## TiSi2 deposited by thermal ALD (TiI4 pulse, then SiHCl3 pulse, then H2 pulse) on Si/Ti-terminated C54-TiSi2(131) (axes a < b < c), doses: 10 Pa for 2 s then 100 Pa for 10 s then 100 Pa for 10 s, with 5 s purges
a mean-field microkinetic model on rev-vdW-DF2 (worse than guessing on published processes) results
remark: this model missed its lab check; some by-products' volatility is assumed; by-products leave only because the model's crowding weakens their binding
lowest temperature of the ALD window (scanned from 50 to 400 °C): 275 °C
highest temperature of the ALD window (scanned from 50 to 400 °C): 350 °C